{"compound": "single Ir adatom at a B-type step on Ir(111) with W in every other edge site", "method": "transition-state theory on r2SCAN+rVV10", "remark": "this method missed its lab check on barriers; the added element's arrangement is assumed", "rate per path of descending the step by a hop (25 °C) [s⁻¹]": 1e+07, "rate per path of descending the step by a hop (100 °C) [s⁻¹]": 1.1e+08, "rate per path of descending the step by a hop (250 °C) [s⁻¹]": 1.8e+09, "rate per path of descending the step by a hop (400 °C) [s⁻¹]": 8.3e+09}
{"compound": "single Cu adatom at an A-type step on Cu(111) with 50% Zn in the edge row, at every other site", "method": "transition-state theory on RPBE with r2SCAN+rVV10's prefactor", "remark": "the same calculation in r2SCAN+rVV10 missed its lab check on barriers; the added element's arrangement is assumed", "rate per path of descending the step by a hop (25 °C) [s⁻¹]": 70000, "rate per path of descending the step by a hop (100 °C) [s⁻¹]": 2.3e+06, "rate per path of descending the step by a hop (250 °C) [s⁻¹]": 1.2e+08, "rate per path of descending the step by a hop (400 °C) [s⁻¹]": 1.1e+09}